Simulation summary

Formula & Space group & Theory & Result \\
\hline
Ge5Si11 & Pm, No. 6 & DFT (r2SCAN) & minimum first-shell coordination distance d_min of Ge 2.384 Å; d_max from Ge to its first coordination shell 2.450 Å \\
PbTiI6 & R3 & PET-OMat-S+D3(BJ) (machine-learned potential) & average volume per atom 39 A^3/atom \\